First-principles data

With LAK ΔSCF on r²SCAN geometries, we obtain for the nearest metal to an H on metal at an O vacancy holding one H (charge +1) in a-InGaZnO$_4$ cooled at a rate of 270 × 10¹² K/s (remark: not checked against measurements; a learned potential made the glass; without the cell's charged background, about 0.2 eV higher per unit of positive charge; some sites include a lasting rearrangement of the glass) a Ga 2p core-level shift (CLS) averaged over 14 Ga sites and referenced to the mean Ga binding energy in the defect-free film of 0.03 eV, a Ga 2p CLS (min. of 14 Ga sites, site BE minus average Ga BE in the defect-free film) of -0.79 eV, a Ga 2p core-level binding energy shift relative to the Ga average in the defect-free film (maximum over 14 sites where the atom is Ga) of 0.70 eV, a site-averaged gallium 2p core-electron binding energy shift (ΔCEBE) for the 9 sites bonded to 3 oxygen and 1 hydrogen atoms, relative to the gallium mean in the defect-free film of -0.08 eV, a site-averaged gallium 2p core-electron binding energy shift (ΔCEBE) for the 4 sites bonded to 4 oxygen and 1 hydrogen atoms, relative to the gallium mean in the defect-free film of 0.32 eV and a Zn 2p core-level shift (CLS) averaged over 8 Zn sites and referenced to the mean Zn binding energy in the defect-free film of 0.23 eV.